Calculated properties

(001)-oriented Ca4TeO7 surface in No. 4 by r²SCAN → adsorption energy of whole H2 in r2SCAN -0.11 eV
RhPdCu2ZnAl3 in P4/nmm, (100) surface by r²SCAN → adsorption energy of whole H2 in r2SCAN -0.17 eV
(001)-oriented SrMo2Si2C surface in No. 123 by r²SCAN → adsorption energy of whole H2 in r2SCAN -0.13 eV
molybdenum rhenium arsenide (MoRe2As7) in No. 64, (113) surface plane by r²SCAN → adsorption energy of whole H2 in r2SCAN -0.49 eV
(021)-oriented C49 ZrSi2 surface by r²SCAN → adsorption energy of whole H2 in r2SCAN -0.09 eV
BaW6O12 in R-3, (10-11) surface by r²SCAN → adsorption energy of whole H2 in r2SCAN -0.20 eV
(211)-oriented HfAsS surface in No. 129 by r²SCAN → adsorption energy of whole H2 in r2SCAN -0.23 eV
LaNb2O6 in Pmma, (010) surface by r²SCAN → adsorption energy of whole H2 in r2SCAN -0.39 eV
(101)-oriented Co2GeSe surface in No. 31 by r²SCAN → adsorption energy of whole H2 in r2SCAN -0.13 eV
zinc aluminum tin arsenide (ZnAl2SnAs4) in No. 121, (102) surface plane by r²SCAN → adsorption energy of whole H2 in r2SCAN -0.06 eV
aluminum rhodium oxide (Al7RhO12) in No. 2, (110) surface plane by r²SCAN → adsorption energy of whole H2 in r2SCAN -0.94 eV
rhodium titanium selenide (RhTi3Se6) in No. 148, (0001) surface plane by r²SCAN → adsorption energy of whole H2 in r2SCAN -0.37 eV
La3Ti4O12 in Im-3, (100) surface by r²SCAN → adsorption energy of whole H2 in r2SCAN -0.11 eV
Sr3SiO5 in P4/ncc, (100) surface by r²SCAN → adsorption energy of whole H2 in r2SCAN -0.14 eV
(100)-oriented spinel LiTi2O4 surface by r²SCAN → adsorption energy of whole H2 in r2SCAN -0.13 eV
Li-Ni-Cu-Bi compound Li5Ni8Cu3Bi8 in No. 166, (0001) surface plane by r²SCAN → adsorption energy of whole H2 in r2SCAN -0.31 eV